DFT results

## BaPt₄Ge₁₂ (Im3̄), r²SCAN geometry
DFT-PBEsol results
⟨vF⟩: 4.57 ×10⁵ m/s

## CuBi (Pmma), relaxed using the r2SCAN functional, b the shortest axis and c the longest
DFT-HSE06 results
remark: without dispersion, so weakly bound layers or chains may lie too far apart
⟨vF⟩: 10.8 ×10⁵ m/s

## SrCu (P6₃/mmc), r²SCAN geometry
LAK results
remark: without dispersion, so weakly bound layers or chains may lie too far apart
⟨vF⟩: 6.34 ×10⁵ m/s

## Sr₃Rh₈B₆ (Fmmm), r2SCAN-relaxed structure, a < b < c
DFT-HSE06 results
⟨vF⟩: 5.62 ×10⁵ m/s

## inverse perovskite Sc₃InC, r²SCAN geometry
DFT-PBEsol results
remark: its Fermi surface is small, so slight doping could change this greatly
⟨vF⟩: 2.02 ×10⁵ m/s

## Zr₅RuSb₃ (P6₃/mcm), r²SCAN geometry
DFT-PBEsol results
⟨vF⟩: 2.50 ×10⁵ m/s

## RbAu₄In₂ (I4/mcm), r²SCAN geometry
DFT-HSE06 results
⟨vF⟩: 9.77 ×10⁵ m/s

## HfAs₂ (hafnium diarsenide) (Pnma), relaxed using the r2SCAN functional, b the shortest axis and c the longest
LAK results
⟨vF⟩: 4.94 ×10⁵ m/s

## VRh (P4/mmm), r2SCAN structure
DFT-r2SCAN results
remark: the lattice has imaginary phonons at 295 K in one or more functionals
⟨vF⟩: 5.36 ×10⁵ m/s

## BaTl2 (P63/mmc), r2SCAN structure
DFT-PBEsol results
⟨vF⟩: 5.90 ×10⁵ m/s

## Ta₃Sb (Pm3̄n), r²SCAN geometry
r2SCAN + spin-orbit coupling results
⟨vF⟩: 3.16 ×10⁵ m/s

## Y₃Ge₄ (Cmcm), r2SCAN-relaxed structure, a < b < c
DFT-HSE06 results
⟨vF⟩: 6.33 ×10⁵ m/s

## K3Au5Pb (Imma), r2SCAN structure, axes a < c < b
DFT-r2SCAN results
⟨vF⟩: 6.29 ×10⁵ m/s

## SrIn₄ (C2/m), r²SCAN geometry, b < c < a setting
LAK results
⟨vF⟩: 7.94 ×10⁵ m/s

## LiSr₂Ge₃ (Pnnm), r²SCAN geometry, c < a < b setting
DFT-HSE06 results
⟨vF⟩: 6.38 ×10⁵ m/s

## B2 YMg (Pm3̄m), r²SCAN geometry
LAK results
⟨vF⟩: 4.60 ×10⁵ m/s

## ReGe₂ (C2/m), r²SCAN geometry, b < c < a setting
DFT-r2SCAN results
⟨vF⟩: 2.62 ×10⁵ m/s

## Zr3Au2Al (Fd-3m), r2SCAN structure
DFT-r2SCAN results
⟨vF⟩: 2.11 ×10⁵ m/s

## LuNi (Pnma), r²SCAN geometry, b < c < a setting
DFT-HSE06 results
⟨vF⟩: 5.90 ×10⁵ m/s

## ScCu₂ (I4/mmm), r²SCAN geometry
LAK results
⟨vF⟩: 6.39 ×10⁵ m/s

## titanium aluminum carbide 312 MAX phase, r²SCAN geometry
DFT-HSE06 results
⟨vF⟩: 5.43 ×10⁵ m/s

## CaBe2Ge2 (P4/nmm), r2SCAN structure
DFT-r2SCAN results
⟨vF⟩: 12.4 ×10⁵ m/s

## LaPd₂Al₂ (P4/nmm), r²SCAN geometry
DFT-r2SCAN results
⟨vF⟩: 4.86 ×10⁵ m/s

## Ba₂Mg₁₇ (R3̄m), r²SCAN geometry
LAK results
⟨vF⟩: 4.93 ×10⁵ m/s